{"formula": "Y6PdBi2", "sg": "P-62m", "case": "(10-10) facet, film thickness 14.5 Å", "xc": "DFT (r2SCAN)", "density of states N(E) averaged over approximately EF ± 0.2 eV [states/eV per atom]": 1.130}
{"formula": "WMo2VTe8", "sg": "Pmm2", "case": "neutral point defect Va_Te (site 3 of 4), 24 atoms per supercell", "xc": "DFT (r2SCAN)", "remark": "doubtful: the cell, or its vacuum, may be too small for this result", "density of states N(E) averaged over approximately EF ± 0.4 eV [states/eV per atom]": 0.290, "spin polarization ratio near the Fermi energy [%]": 6.81, "net spin magnetisation per cell [μ_B]": 1.479, "largest single-site spin moment (m_max) [μ_B]": 1.787}
{"formula": "WPtCu", "sg": "P4/nmm", "case": "(1 0 0) facet, film thickness 4.1 Å", "xc": "r2SCAN+rVV10", "density of states N(E) averaged over approximately EF ± 0.2 eV [states/eV per atom]": 0.723}
{"formula": "β-arsenic(III) telluride", "sg": "R-3m", "case": "sheet, thickness of 2 layers", "xc": "PET-MAD-S 1.6+D3(BJ) (machine-learned potential)", "cleavage energy [J m-2]": 0.4}
{"formula": "CdMg2S2Se", "sg": "Cm", "xc": "DFT (PBEsol)", "bulk modulus [GPa]": 55}
{"formula": "Hf5Te4", "sg": "I4/m", "case": "(1 0 1) facet, film thickness 14.1 Å", "xc": "hybrid DFT (HSE06)", "density of states N(E) averaged over approximately EF ± 0.2 eV [states/eV per atom]": 0.456}
{"formula": "CdZn3Se2Te2", "sg": "R3m", "case": "(11-20) surface, 8.4 Å film", "xc": "r2SCAN+D4", "theoretical smallest valence-to-conduction band gap at the same k-point [eV]": 2.090}
{"formula": "Zn2Si3O8", "sg": "C2/m", "case": "neutral O vacancy (next to 3 Si and 1 Zn), 39-atom cell", "xc": "DFT (PBEsol)", "theoretical widest band gap in the vicinity of the Fermi level [eV]": 2.999, "theoretical energy gap between occupied and unoccupied states [eV]": 2.999}
{"formula": "Pt2GeSn", "sg": "Pmmn", "case": "(1 0 0) facet, film thickness 11.9 Å", "xc": "optB88-vdW", "WF [eV]": 4.6}
{"formula": "Ca4LaY3Ir4Zn4", "sg": "C2", "xc": "r2SCAN+SOC", "remark": "doubtful: it includes the strain energy of another functional's geometry", "heat of formation [eV/atom]": -0.5}
{"formula": "Nb8C3N5", "sg": "Amm2", "case": "point defect Cl_C (site 2 of 3), 1 out of 6", "xc": "PET-MAD-S 1.6 (machine-learned potential)", "ΔE_sub [eV]": 1.6}
{"formula": "Sr6IrRh", "sg": "Amm2", "case": "neutral point defect Va_Sr (site 3 of 4), 24 atoms per supercell, pure elements as reference", "xc": "OFR2", "remark": "doubtful: it includes the strain energy of another functional's geometry", "E_f [eV]": 1.4}
{"formula": "YBiO2I2", "sg": "P4mm", "xc": "rVV10", "remark": "without LO-TO splitting", "highest phonon wavenumber at q = 0 (without LO–TO splitting) [cm^-1]": 450}
{"formula": "BaAgSi", "sg": "P213", "case": "point defect La_Ba, 1 out of 8", "xc": "MS2", "density of states N(E) averaged over approximately EF ± 0.4 eV [states/eV per atom]": 0.470}
{"formula": "Si8C7Ge", "sg": "Pmm2", "case": "neutral C vacancy (site 5 of 5), 64-atom cell", "xc": "DFT (PBEsol)", "density of states N(E) averaged over approximately EF ± 0.4 eV [states/eV per atom]": 0.089}
{"formula": "LaAg4Al2", "sg": "I4/mmm", "case": "(1 0 0) facet, film thickness 10.4 Å", "xc": "r2SCAN+SOC", "WF [eV]": 3.8}
{"formula": "MoCo2Al", "sg": "P4/mmm", "case": "neutral point defect Va_Mo, 32 atoms per supercell", "xc": "r2SCAN+rVV10", "density of states N(E) averaged over approximately EF ± 0.4 eV [states/eV per atom]": 0.623}
{"formula": "In4GaP5", "sg": "I-4", "case": "(1 0 0) facet, film thickness 18.3 Å", "xc": "hybrid DFT (HSE06)", "theoretical smallest valence-to-conduction band gap at the same k-point [eV]": 1.808, "experiment": "bulk Ga0.2In0.8P (alloy, F-43m): band gap = 1.54 eV (single crystal, 300 K, direct, absorption)"}
{"formula": "La2FeGe4", "sg": "Amm2", "case": "neutral Ge vacancy (site 1 of 4), 35-atom cell", "xc": "hybrid DFT (HSE06)", "density of states N(E) averaged over approximately EF ± 0.4 eV [states/eV per atom]": 0.305, "spin polarization ratio near the Fermi energy [%]": -6.52, "net spin magnetisation per cell [μ_B]": 13.86, "largest single-site spin moment (m_max) [μ_B]": 2.741}
{"formula": "Ba3SiO5 (tribarium silicate)", "sg": "I4/mcm", "case": "point defect Te_Si, 1 out of 4", "xc": "DFT (r2SCAN)", "lattice parameter a [angstrom]": 7.346, "lattice parameter c [angstrom]": 11.59, "avg. dopant–NN distance (4 neighbors) [angstrom]": 1.946, "volume change per atom [%]": 4.098}
{"formula": "K2IrBr6", "sg": "Fm-3m", "case": "(111) surface, 5.9 Å film", "xc": "DFT (r2SCAN)", "mean NN distance [angstrom]": 2.684, "slab thickness d between the centres of the outermost atoms [angstrom]": 2.886, "smallest interatomic separation [angstrom]": 2.484}
{"formula": "Ba5Sr4", "sg": "I4/mmm", "case": "(1 0 0) facet, film thickness 21.5 Å", "xc": "GAM", "WF [eV]": 2.5}
{"formula": "Ta2Ti3C5", "sg": "Immm", "case": "(0 1 0) facet, film thickness 6.5 Å", "xc": "DFT (PBEsol)", "density of states N(E) averaged over approximately EF ± 0.2 eV [states/eV per atom]": 0.285}
{"formula": "zinc-blende indium monophosphide", "case": "point defect Sc_In, 1 out of 16", "xc": "DFT (r2SCAN)", "ΔE_sub [eV]": -1.4}
{"formula": "TiMoN", "sg": "P4/nmm", "xc": "DFT (PBEsol)", "bulk modulus [GPa]": 266}
{"formula": "Ba2FeBiO6", "sg": "Fm-3m", "xc": "DFT (PBEsol)", "remark": "not the ground state; without LO-TO splitting", "highest phonon wavenumber at q = 0 (without LO–TO splitting) [cm^-1]": 598}
{"formula": "Pt4ZnIn2Ga", "sg": "Fmm2", "xc": "r2SCAN+D3(BJ)", "density of states N(E) averaged over approximately EF ± 0.4 eV [states/eV per atom]": 0.372}
{"formula": "Y2Pd6B", "sg": "R-3m", "case": "(0001) facet, film thickness 18.5 Å", "xc": "DFT (r2SCAN)", "WF [eV]": 4.3}
{"formula": "MnRhCoZn", "sg": "F-43m", "case": "(1 1 0) facet, film thickness 8.2 Å", "xc": "DFT (PBEsol)", "remark": "doubtful", "density of states N(E) averaged over approximately EF ± 0.2 eV [states/eV per atom]": 1.169, "spin polarization ratio near the Fermi energy [%]": 39.67, "largest single-site spin moment (m_max) [μ_B]": 3.468}
{"formula": "beta-RbCrCl3", "case": "(1 0 0) facet, film thickness 18.0 Å", "xc": "SOGGA", "remark": "not the ground state", "largest single-site spin moment (m_max) [μ_B]": 3.629}
{"formula": "Ta2NbB6", "sg": "P-31m", "case": "neutral point defect Va_B, 27 atoms per supercell, pure elements as reference", "xc": "rMS-RPBEl", "E_f [eV]": 0.0}
{"formula": "BaVS2O8", "sg": "R-3", "case": "neutral point defect Va_O (3-fold site), 36 atoms per supercell", "xc": "DFT (PBEsol)", "net spin magnetisation per cell [μ_B]": 9, "largest single-site spin moment (m_max) [μ_B]": 2.329}